Calculated properties

[DFT-HSE06] AgCu4Au (space group F-43m, #216): Poisson's ratio from the Hill-averaged bulk and shear moduli = 0.347, longitudinal sound speed in the polycrystalline material = 3.940 km/s, transverse elastic wave velocity in the polycrystal = 1.908 km/s, Debye temperature from elastic constants = 265.3 K
[PET-OMat-S (machine-learned potential)] PdTa5 (space group P4/mmm, #123): lowest optical phonon frequency at Γ (imaginary shown as negative) = 67.14 cm^-1
[DFT-r2SCAN] Ba4PtP (space group P2/m): DOS within ~0.4 eV of EF = 0.652 states/eV per atom
[MACE-MPA-0 (machine-learned potential)] SnTiLi4N4 (space group C2/m, #12): mean atomic volume = 9.7 Å3/atom
[PBEsol0] ordered AgGa0.5In0.5S2 (space group I-4, #82): computed direct gap Eg,dir = 2.385 eV
[DFT-r2SCAN] SnPd2Nb (space group Fm-3m, #225): mean atomic volume = 17.1 Å3/atom
[MS0] Ir7Fe (space group Fm-3m, #225) (remark: not the ground state): magnetic moment per atom = 0.50 μB per atom
[mBEEF] Cd3SnTe4 (space group I-42m): E_form = -0.39 eV/atom